With SevenNet-0 (machine-learned potential), we obtain for Al3BSb4 (No. 215) (-1% strain applied along the [001] axis) an energy relative to the unstrained structure of 0.244 meV atom⁻¹ and a uniaxial stress σ (positive in tension) of -0.259 GPa.
Calculations on Fe4In3C2 (P4/mmm) with DFT-PBE yield a largest local magnetic moment (spin contribution) of 2.210 μB.
With PET-OMat-S (machine-learned potential), we obtain for TaNbRu5Co (No. 25) a B_0 of 254 GPa.
Calculations on W3MoS4Se4 (No. 8) (biaxial ε_∥ = +1.6%, (100) plane) with PBE+D3(BJ) yield a directional harmonic mean hole mass ⟨1/m_h*⟩⁻¹ of 0.710 m_e, an energy relative to the unstrained structure of 7.260 meV atom⁻¹ and a mean in-plane stress σ_∥ (positive = tensile) of 3.912 GPa.
Calculations on Ge7Si (P3m1) with HSE06@PBE yield a calculated smallest direct gap of 0.644 eV.
With PBEsol+D3, we obtain for trigonal Se (P3221) (+1.6% biaxial strain in the (0001) plane, other dimensions held) a lowest Γ-point phonon frequency excluding acoustic modes (imaginary reported as negative) of 131.2 cm⁻¹.
With PBE+D3(BJ), we obtain for Ge2CO2 (No. 119) ((001) plane strained biaxially by +1%, remaining dimensions unchanged) a lowest Γ-point phonon frequency excluding acoustic modes (imaginary reported as negative) of 163.6 cm⁻¹ and a mean electronic dielectric constant ε_∞ of 5.078.
With SevenNet-0 (machine-learned potential), we obtain for In4P3Sb (No. 38) a B_0 of 45 GPa.